{"compound": "La2GaN3", "space_group": "C2/c, monoclinic", "method": "r²SCAN", "E_f [eV per atom]": -1.3}
{"compound": "half-Heusler TaRhSn", "system": "(331) surface, terminated by a half-occupied layer of Ta over Sn, from the bulk band edges", "method": "HSE06", "conduction band minimum below the vacuum level [eV]": 3.2}
{"compound": "Cr2Ga0.5Ge0.5C", "space_group": "P63/mmc, hexagonal", "system": "substitutionally disordered alloy", "method": "r²SCAN", "E_f [eV per atom]": -0.1}
{"compound": "In2MoO4(TeO3)2", "space_group": "P21/c, monoclinic", "system": "point defect v_O, 4e site (0.39, 0.58, 1.0)", "method": "r²SCAN+rVV10 with HSE06 band edges", "remark": "further charges may be stable", "unpaired-electron count n_unp at a net charge of +2": 0.00, "unpaired-electron count n_unp at a net charge of +1": 1}